Simulation summary

Neutral V_Ge (site 1 of 5) in ordered Ge2.5Si0.5N4 [Pm] (cell size N_atoms = 28) was studied in PBEsol, where its net spin moment of the cell equals 4 μB and its largest spin moment on one atom equals 0.635 μB.

Within r2SCAN, a neutral Zn vacancy in MgZnO2 [Cmmm] (32-atom cell) is found to have a net spin moment of the cell of 2 μB and a largest spin moment on one atom of 0.358 μB.

Within PBE, In_Zn in BaZnSbF [P4/nmm] (substituted fraction x = 1/8) (remark: doubtful) is found to have a net spin moment of the cell of 0.495 μB and a largest spin moment on one atom of 0.068 μB.

Within r2SCAN, Sb_Se in a sheet of GePtS2Se2 (substituted fraction x = 1/12) (remark: doubtful) is found to have a net spin moment of the cell of 0.992 μB.

A neutral Si vacancy (site 3 of 3) in SnSi5Ge6 [Pmm2] (24-atom cell) was studied in r2SCAN (remark: doubtful), where its net spin moment of the cell equals 0.281 μB and its largest spin moment on one atom equals 0.033 μB.

Within PBE, Zn_Mn in γ-HMnO2 (dopant: Zn, 12.5%) (remark: not the ground state) is found to have a net spin moment of the cell of 27 μB and a largest spin moment on one atom of 3.710 μB.

Within rSCAN, neutral V_Ge in ordered Si0.875Ge0.125 [P-43m] (cell size N_atoms = 32) (remark: doubtful: the moment doesn't fit the electron count, so bands are partly filled on this k-mesh) is found to have a net spin moment of the cell of 0.971 μB and a largest spin moment on one atom of 0.067 μB.

Within HSE03, neutral V_Sb (site 5 of 7) in ordered InP0.125Sb0.875 [P1] (cell size N_atoms = 32) (remark: doubtful) is found to have a net spin moment of the cell of 0.000 μB and a largest spin moment on one atom of 0.000 μB.

A neutral Mo-on-V antisite in MoVS2Se2 [P-6m2] (24-atom cell) was studied in LDA, where its net spin moment of the cell equals 0.000 μB and its largest spin moment on one atom equals 0.000 μB.

Sn_Sb in a sheet of BiSbTe3 (substituted fraction x = 1/4) was studied in PBEsol (remark: doubtful: the moment doesn't fit the electron count, so bands are partly filled on this k-mesh), where its net spin moment of the cell equals 0.642 μB and its largest spin moment on one atom equals 0.087 μB.

Within r²SCAN+D4, neutral V_Al in ordered Al0.75Ga0.25P [P-43m] (cell size N_atoms = 32) (remark: doubtful) is found to have a net spin moment of the cell of 3 μB and a largest spin moment on one atom of 0.305 μB.

Within PBE, neutral Al_i in Al2NP [P3m1] (cell size N_atoms = 36) (remark: doubtful) is found to have a net spin moment of the cell of 0.481 μB and a largest spin moment on one atom of 0.012 μB.